Simulation summary

## B2 Ta1 (P6/mmm, No. 191), vacancy-assisted antimony migration, Ta-site substitutional–vacancy pair, vacancy also on the Ta site
r2SCAN meta-GGA results
Bader charge of Sb (at the transition state): 0.75 e
magnetic moment of Sb (at the transition state): 0 μB
relaxation volume (at the transition state): 10.5 Å³
shortest Sb-B distance (at the transition state): 2.28 Å
shortest Sb-Ta distance (at the transition state): 2.54 Å

## aqueous conversion of [Sc(SO4)2(H2O)4]⁻ (pentagonal bipyramidal, singlet, ligand bound by 3 sulfuryl O) to [Sc(SO4)2(H2O)4]⁻ (octahedral, singlet, ligand bound by 2 sulfuryl O), ligand, in any protonation state: sulfate
r2SCAN-D4/SMD//B3LYP-D4 with no outer waters results
remark: not checked against measurements
standard Gibbs energy change at 25 °C: 5.9 kJ/mol

## clean CoSi₂(111) surface with Si–Co–Si trilayer termination, Ti atom (in I3Ti; bonded to 3 I, and to 4 Si and 3 Co of the surface) of reacted TiI4 (split into I3Ti (on Co and Si) and I (on Co and Si)), coverage = 0.91/nm2
RPBE ΔSCF on r2SCAN+rVV10 geometries results
remark: not checked against measurements; other products may be lower; less sure for a transition metal in a compound
core-level Ti 2p3/2 binding-energy shift (relative to Ti bonded to 4 I in gaseous titanium tetraiodide, after adding the adsorbate-free surface's work function): -3.47 eV

## As1 B1 (F4̄3m, No. 216), O_As substitutional defect at a 90° Shockley partial with As core, Burgers vector 1/6⟨112⟩, line along ⟨110⟩, glide plane (111), core structure: glide set, with the double-period reconstruction, one defect per 13.5 Å of line
r2SCAN meta-GGA results
distance from O to its nearest atom (in the bulk, charge 0): 1.45 Å
Löwdin charge of O (in the bulk, charge 0): -0.42 e
Hirshfeld moment of O (in the bulk, charge 0): 0.05 μB
relaxation volume (in the bulk, charge 0): -2.3 Å³

## non-polar orthorhombic (Pbcn) HfO2 with Y on 6.25% of the cation sites and compensating vacancies on 1.56% of the O sites, clamped to the polar phase's (001) plane at -2% biaxial strain, in its own lowest orientation, one quasi-random Hf30Y2O63 cell
r2SCAN+rVV10 results
mean Bader charge of Y: 2.25 e
mean Bader charge of Hf: 2.73 e
mean Bader charge of O: -1.37 e

## vapor-phase conversion of TaHCl₄ and AlH₃ into TaH₂Cl₃ and AlH₂Cl by exchange of ligands
ωB97X-D3(BJ) results
Ta-H distance (new bond in the first product): 1.74 Å
Ta-H Mayer bond order (new bond in the first product): 0.98
Hirshfeld charge on the Ta in the first product: 0.57 e
Al-Cl distance (new bond in the second product): 2.10 Å
Al-Cl Mayer bond order (new bond in the second product): 1.18
Hirshfeld charge on the Al in the second product: 0.52 e

## β-Si₃N₄(0001) (NH₂: 6.0 nm⁻², NH: 6.0 nm⁻²), band of the antisymmetric Si-N stretch of NH bonded to two Si (one mode per cell) at the reacting site before the step Ru(dmbd)(CO)3 → Ru(dmbd)(CO)2* + CO (dmbd = 2,3-dimethylbutadiene), 1.5 nm² surface cell
r2SCAN+rVV10 results
remark: not checked against measurements; less sure, as it couples to atoms that were held
infrared intensity (per cell, field normal to the surface): 3.4 km/mol

## a-In–Ga–Zn–O with cation ratio In:Ga:Zn = 5:1:6, O atom (bonded to 2 In and 1 Zn; 3.33 Å from the defect) at an O vacancy (charge +2; the missing O was bonded to 4 Zn; nearest metals Zn at 2.5 Å, Zn at 2.6 Å, Zn at 2.6 Å, Zn at 2.9 Å and Zn at 3.0 Å)
LAK on r2SCAN geometries results
remark: such values missed their lab check; a learned potential made the glass
quadrupole coupling C_Q of ¹⁷O: 4.45 MHz

## C1 Nb1 (Fm3̄m, No. 225), vacancy-assisted osmium migration, C-site substitutional–vacancy pair, vacancy also on the C site
r2SCAN meta-GGA results
remark: this method missed its lab check
activation energy of diffusion at a fixed vacancy concentration: 2.34 eV

## substitutional Mn on Ti sites at the (113) twin boundary of C54-TiSi₂, one solute atom per 0.72 nm², Miller indices for the setting with short a, intermediate b and long c
DFT (PBEsol) results
remark: not checked against measurements; the fracture surfaces are metastable
Rice-Wang change in the work of separation per solute atom (negative if embrittling) (solute left where the cleavage finds it): 0.64 eV

## breakdown of CCHCCCHCHCC already adsorbed on rhodium (100) into CHCCCHCHCC* and adsorbed C
optB88-vdW//rev-vdW-DF2 results
remark: the same calculation in rev-vdW-DF2 missed its lab check; close to its periodic image, so may depend on the cell's size
activation barrier from the adsorbed reactant: 1.13 eV

## near-interface N_O in an a-Al₂O₃/a-InGaZnO₄ stack, d = 5.2 Å from interface 2 into a-Al₂O₃, local coordination 3 × Al
r2SCAN meta-GGA results
remark: one site in one model; one charge is only metastable; a nearby site is lower; a lower state of another sort isn't counted; includes a wider rearrangement of the stack; not converged with the cell's size; an unsure charge correction; the same calculation in HSE06 missed its lab check
transition level above valence band of amorphous InGaZnO4 (+4/+3): 2.12 eV

## clean 4H-SiC (112̄0), C atom (bonded to 2 C and N, and to C of the surface) of intact adsorbed aniline, coverage = 0.93/nm2
r2SCAN on r2SCAN+rVV10 geometries results
Bader charge of C (ground state): 0.28 e
Bader charge of C (with the core hole, counting its charge): -0.66 e
adsorbate's gain of Bader electrons with the core hole (which overstates the charge transfer): 0.71

## reaction SiF₃-OZr(OH)₃ + H2O assisted by H₃PO₄ (aqueous Si–O cleavage, Zr silicate cluster model), associative pathway, 3 additional explicit waters, etchant concentration 1 mol/L
ωB97M-V/SMD//B3LYP-D4 results
remark: this method missed its lab check; includes the metal's uptake of water; the metal may hold too few waters; forms with a further bridge, which can be much lower, were left out
Gibbs energy of the reactant complex relative to the separated reactants (25 °C): -46.4 kJ/mol
Gibbs energy of the first transition state relative to the separated reactants (Si-O forms and 2 H transfers, 25 °C): -18.5 kJ/mol
Gibbs energy of the first intermediate relative to the separated reactants (adduct, 25 °C): -49.3 kJ/mol
Gibbs energy of the second transition state relative to the separated reactants (H transfer, 25 °C): -30.3 kJ/mol
Gibbs energy of the second intermediate relative to the separated reactants (adduct, 25 °C): -35.6 kJ/mol
Gibbs energy of the third transition state relative to the separated reactants (Si-O breaks, 25 °C): -10.8 kJ/mol

## amorphous Y₂O₃ network, one He atom
r2SCAN+rVV10 results
remark: not checked against measurements; a learned potential made the glass; in some cells counted from a lower form of the glass
barrier to permeation (highest point of the easiest path through the glass, relative to the free gas, median over 5 cells): 1.40 eV
barrier to permeation with zero-point energy (highest point of the easiest path through the glass, relative to the free gas, median over 5 cells): 1.49 eV
barrier to diffusion (highest point of the easiest path through the glass, relative to the lowest site, median over 5 cells): 1.13 eV
barrier to diffusion with zero-point energy (highest point of the easiest path through the glass, relative to the lowest site, median over 5 cells): 1.16 eV

## wurtzite-type ZnS with cadmium substituted on 4.17% of the cation sites, 0 GPa, one Zn₄₆Cd₂S₄₈ quasirandom supercell, lowest of the unconstrained ferroelectric switching paths found, 48 formula units
DFT-LDA results
remark: not checked against measurements
switching barrier: 87.7 meV per formula unit

## amorphous InGaZnO4 with 6.9 OH per nm², N atom (in C4H13N2OTi; bonded to 2 C and Ti) of the adsorbed product of the step O-Ti(NMe2)3* + H2O → O-Ti(NMe2)2(OH)* + HNMe2 (earlier: Ti(NMe2)4 binds at O-H and loses NMe2 as HNMe2), coverage 0.86 per nm²
PBEsol ΔSCF on r2SCAN+rVV10 geometries results
remark: its lab check passed, but had no case like this; one small patch, and a learned potential made the glass; the surface is metastable, as it has a lower form; the product may have lower forms
core-level N 1s binding energy (from the vacuum level of the adsorbate-free surface, calibrated to one measured line): 402.82 eV

## amorphous indium-gallium oxide (3:1 In:Ga), nearest metal to an H on metal at an O vacancy holding one H (charge +1)
r2SCAN ΔSCF results
remark: not checked against measurements; a learned potential made the glass; some sites include a lasting rearrangement of the glass
scatter (1σ) of the core-level In 3d binding-energy shift (over 14 sites where that is In): 0.18 eV

## aqueous Ge-Si scission with HF as the etching species (Ge(SiH₃)(OH)₂-SiH₃ cluster for SiGe), no-adduct direct mechanism, +1 explicit H2O, 1 M etchant
ωB97M-V/SMD//B3LYP-D4 results
remark: this method missed its lab check
Gibbs energy of the reactant complex relative to the separated reactants (25 °C): 17.8 kJ/mol
Gibbs energy of the transition state relative to the separated reactants (Ge-F forms, Ge-Si breaks and H transfer, 25 °C): 192.2 kJ/mol
Gibbs energy of the product complex relative to the separated reactants (25 °C): -27.6 kJ/mol

## gas-phase ion-pair formation e⁻ + NbPhF4 → NbPhF3⁺ + F⁻ + e⁻
PBE0-D3(BJ)//ωB97X-D3(BJ) results
remark: not checked against measurements
thermochemical threshold energy at 0 K: 9.04 eV

## bare (101̄0) face of AlN, C atom (in C9H24HfN3; bonded to 2 H, N and C; one of 3 alike) of reacted Hf(NEtMe)4 (split into C9H24HfN3 (on Al and N) and C3H8N (on Al)), coverage = 0.59/nm2
PBEsol ΔSCF on r2SCAN+rVV10 geometries results
remark: its lab check passed, but had no case like this; other products may be lower
core-level C 1s binding energy (from the vacuum level of the adsorbate-free surface, calibrated to one measured line): 290.81 eV

## shorted MFM stack of RuAl(110)/o-Hf₀.₅Zr₀.₅O₂(001) (Pca21)/RuAl(110), 8 cation planes, ordered alloy, strained CsCl-type RuAl (film lattice), abrupt monodomain, P vs cubic fluorite, +1/2 H per outermost cation at the top interface, P away from the top interface
TASK on r2SCAN+rVV10 geometries results
remark: not checked against measurements
out-of-plane electric field in the film (negative if it opposes the polarization): 1.4 MV/cm

## BPSG dielectric containing three boron and two phosphorus atoms per 14 silicon atoms (represented by Si₂₈B₆P₄O₇₅), reaction Si-O + CH3OH → Si-OCH3 + H-O of one molecule with one Si-O bond, site-averaged over 3 representative bonds
r2SCAN+rVV10 results
remark: this method missed its lab check on reaction energies; the glass is a bond-switching model
reaction energy (from the free gas and the empty glass, negative if favourable): 0.41 eV

## cubic diamond (C), Zn_C center, N↑ − N↓ equivalent to 1 μB at q = -1 and 0 μB at q = -2
r2SCAN meta-GGA results
remark: such values missed their lab check
relaxation energy (charge -1, from the geometry of charge -2): 0.09 eV
Huang Rhys factor (charge -1, from the geometry of charge -2): 1.6
effective phonon energy (charge -1, along the -1/-2 configuration coordinate): 58 meV
relaxation energy (charge -2, from the geometry of charge -1): 0.14 eV
Huang Rhys factor (charge -2, from the geometry of charge -1): 2.4
effective phonon energy (charge -2, along the -1/-2 configuration coordinate): 61 meV

## Co (Fm3̄m, No. 225), F atom adsorption on the (111) surface, F in a mid-terrace fcc site on unreconstructed vicinal (332), coordinated to 3 terrace Co, close-packed B-type steps (triangular microfacet), terrace width 11.3 Å, one F per 7.3 Å of step
RPBE on rescaled PBEsol geometries results
magnetic moment of F: 0.1 μB

## interstitial O close to the interfaces between SiO₂ and both polar basal faces of 4H-SiC (model 3), 0.3 Å into the 4H-SiC from interface 1, the Si face, (0001), of 4H-SiC against SiO2, bonded to 2 Si at charge 0, bonded to 2 Si at charge -2, Fermi level at the VBM of 4H-SiC, against O2 molecules
HISS results
remark: one site in one model; its depth differs with its charge; not checked against measurements
formation energy (charge -1): 3.09 eV
formation energy (charge -2): 4.87 eV

## bare Mo(110), C atom (bonded to 3 H and C; C-C 1.51 Å; one of 3 alike) of intact adsorbed Hf(OEt)4, coverage 0.65 per nm²
RPBE ΔSCF on r2SCAN+rVV10 geometries results
remark: its lab check passed, but had no case like this; a charge-transfer final state, so the main line may lie higher
core-level C 1s binding energy (from the Fermi level, calibrated to one measured line): 285.42 eV

## one Y atom on free-standing monolayer 1H-MoTe2 with one Te vacancy in the upper face, where it lands from above
r2SCAN+rVV10 results
Bader charge of Y: 1.49 e
Hirshfeld moment of Y: 0.14 μB
net spin moment: 1 μB
shortest Y-Mo distance: 2.90 Å
shortest Y-Te distance: 3.33 Å

## a-In–Ga–Zn–O with cation ratio In:Ga:Zn = 3:1:2, Zn atom (bonded to 4 O; 3.21 Å from the defect) at interstitial H (charge +1; as a hydroxyl; nearest metals Ga at 2.3 Å, In at 2.7 Å, In at 2.7 Å, In at 2.9 Å and In at 2.9 Å)
LAK on r2SCAN geometries results
remark: such values missed their lab check; a learned potential made the glass; includes a lasting rearrangement of the glass
quadrupole coupling C_Q of ⁶⁷Zn: -22.8 MHz

## a Si dangling bond (backed by two N and one O) with As in place of the Si near the interface of Si4O5N2 on Si(001), 1.9 Å into the amorphous Si4O5N2 from interface 1
HSE06 hybrid DFT results
remark: one site in one model; shallow levels aren't counted
stable charge across the gap of Si: 0.00 e

## initially bare GaN(10-10), after adsorbing 6.1 HBr per nm², 0.99 nm² cell
r2SCAN+rVV10 results
mean Bader charge (added Br bonded to 1 Ga): -0.54 e
mean Br-Ga bond length (added Br bonded to 1 Ga): 2.314 Å

## amorphous Ga-Zn oxide (Ga:Zn = 2:1), Ga atom (neighbours O at 1.81, 1.83 and 1.96 Å; H at 1.68 Å; nearest metal Ga at 2.85 Å; 1.68 Å from the defect) at an O vacancy holding two H (charge +2; as one H on metal and a hydroxyl; the missing O was bonded to 2 Ga and 1 Zn; nearest metals Ga at 1.8 Å, Ga at 1.9 Å, Zn at 3.2 Å, Ga at 3.4 Å and Ga at 3.5 Å)
HSE06 on r2SCAN geometries results
remark: such values missed their lab check; a learned potential made the glass
quadrupole coupling C_Q of ⁷¹Ga: -26.0 MHz
field-gradient asymmetry η: 0.75